Simulation summary

r2SCAN with HSE06 band edges gives S on As's site in Ti2RhIrAs2 (Pm) (site 1b at 0.12 0.5 0.88) (remark: further charges may be stable) a (0/+) CTL above the VBM of 1.44 eV and a (0/+) CTL below the CBM of 0.28 eV.
r2SCAN with HSE06 band edges predicts that iron at the copper position in Bi2 Cu1 K1 S4 (Cmc2_1) (in the growth that favours it most) (remark: further charges may be stable) has a formation energy at the VBM for charge state +2 of -0.89 eV, a formation energy at the VBM for charge state +1 of -0.02 eV, a formation energy at the VBM for charge state 0 of 1.45 eV, a formation energy at the VBM for charge state -1 of 3.22 eV, a formation energy at the VBM for charge state -2 of 4.88 eV and a formation energy at the VBM for charge state -3 of 6.94 eV.
r²SCAN predicts that the (001) facet of Gd3 Sn7 (Cmmm) (outermost layer Gd2Sn3, subsurface GdSn4) has an E_vac − EF of 3.71 eV.
r2SCAN with HSE06 band edges predicts that B on Sn's site in half-Heusler HfNiSn (F-43m) (in the growth that favours it most) has a formation energy at the VBM for charge state +1 of 3.88 eV, a formation energy at the VBM for charge state 0 of 3.41 eV and a formation energy at the VBM for charge state -1 of 3.44 eV.
HSE06 predicts that nitrogen at the oxygen position complexed with lithium at the zinc position in Ga1 In1 O4 Zn1 (P2/m) (an ordered alloy) has a defect magnetic moment μ in the q = +3 state of 1 μ_B, a defect magnetic moment μ in the q = -1 state of 1 μ_B and a defect magnetic moment μ in the q = -2 state of 0 μ_B.
r²SCAN predicts that vacancy-mediated tungsten diffusion on the molybdenum sublattice in Mo (Im-3m) (bcc) has an energy barrier for three-dimensional migration of 1.74 eV, a peak energy of the highest guest-atom jump of 1.74 eV, a diffusivity activation energy EA of 4.78 eV, an energy required to form a vacancy of 3.07 eV and a binding energy between a solute atom and a vacancy (positive if favourable) of 0.02 eV. Experimentally, Mo (Im-3m) has an activation energy of diffusion of 113 kcal/mol, or 4.9 eV (for W, volume diffusion, radioactive tracer).
r2SCAN+rVV10 predicts that a self-trapped hole (STH) in Rb2 Te3 (Pnma) (remark: no self-trapped carrier was found) has a polaron binding energy of 0.00 eV.
r2SCAN with HSE06 band edges gives a rhodium vacancy in ordered TiRhSb0.5As0.5 (Pm) (site 1a at 0.24 0 1.0) (remark: further charges may be stable) a no. of unpaired electrons for defect charge +1 of 0.00, a no. of unpaired electrons for defect charge 0 of 1 and a no. of unpaired electrons for defect charge -1 of 2.
r2SCAN+U gives a neutral O vacancy in YMn2O5 (Pbam) (site 4h at 0.15 0.07 0.5, O-rich) a net moment change of 2 μ_B.
r2SCAN with HSE06 band edges predicts that a zinc vacancy in Cu6 S8 Se4 Sn3 Zn3 (Cm) (site 2a at 0.51 0 0.51) (remark: further charges may be stable) has a no. of unpaired electrons for defect charge -1 of 1 and a no. of unpaired electrons for defect charge -2 of 0.00.
r²SCAN predicts that silicon at the hafnium position complexed with indium at the hafnium position in monoclinic HfO2 (P2_1/c) (remark: some electrons of In_Hf–Si_Hf(-2) may be the host's own) has a binding energy (positive = bound) for In(Hf)^- + Si(Hf)^- → (In(Hf)-Si(Hf))^2- of 0.14 eV.
r2SCAN+U gives the (001) facet of O6 Ta2 V1 (P4_2/mnm) (outermost layer a half-occupied layer of VO2, subsurface TaO2) an isotropic surface stress f (tensile positive) of -1.4 N/m.
r²SCAN predicts that a dilute Ag dopant in Heusler Co2MnSi (Fm-3m) (remark: it replaces Co; with a chemical potential of -0.57 eV for the replaced atom) has an enthalpy of dissolution of the solute from its elemental form of 1.79 eV.
r2SCAN+U gives the (111) facet of cubic double perovskite Sr2CrTaO6 (outermost layer a half-occupied layer of Cr, subsurface SrO3) an unoccupied surface-state position below the conduction band edge of 0.89 eV and an isotropic surface stress f (tensile positive) of -1.6 N/m.
r²SCAN predicts that the (001) surface of CeCo2Si2 (I4/mmm) (ending in half a plane of Ce over Si) has an E_vac − EF of 2.34 eV.
r²SCAN gives the (110) facet of F3 In2 (C2/m) (outermost layer F, subsurface In) an isotropic surface stress f (tensile positive) of 0.3 N/m.
r²SCAN predicts that the (110) facet of Ba1 Ga2 Pt2 (P2_1/c) (outermost layer Ba, subsurface BaGa) has an E_vac − EF of 2.64 eV.
HSE06 predicts that ruthenium at the silicon position in sinoite (Si2ON2) has a (0/+) CTL above the VBM of 1.41 eV, a (0/+) CTL below the CBM of 5.18 eV, a (-/0) CTL above the VBM of 3.53 eV, a (-/0) CTL below the CBM of 3.06 eV, a (4-/3-) CTL above the VBM of 6.32 eV and a (4-/3-) CTL below the CBM of 0.26 eV.
r2SCAN+rVV10 gives the (100) facet of In6 Se7 (P2_1/m) (outermost layer a half-occupied layer of Se, subsurface In, In, In, Se, 2 Se, a half-occupied layer of Se and In) a surface energy γ of 0.56 J/m2.
RPA+ on r2SCAN's orbitals gives Au(i) migration in C (diamond-cubic, charge state -1) a migration barrier in all three dimensions of 7.64 eV.
r²SCAN gives the (001) facet of Al1 Mn1 (Pmma) (outermost layer Al, subsurface 2 Mn) a sphere-integrated magnetic moment of the topmost manganese atoms of 3.75 μ_B.
r2SCAN with HSE06 band edges gives an oxygen self-interstitial in ordered Sr0.2Ca0.8O (C2/m) a no. of unpaired electrons for defect charge +1 of 1, a no. of unpaired electrons for defect charge 0 of 0.00 and a no. of unpaired electrons for defect charge -2 of 0.00.
r2SCAN+rVV10 with HSE06 band edges predicts that a copper vacancy in Cd1 Cu2 Ge1 S1 Te3 (Cm) has a (-/0) CTL above the VBM of 0.03 eV and a (-/0) CTL below the CBM of 0.73 eV.
r²SCAN gives a neutral iron vacancy in Fe1 Mo3 S4 (P-1) (Fe-rich) an unrelaxed E_form of 0.36 eV.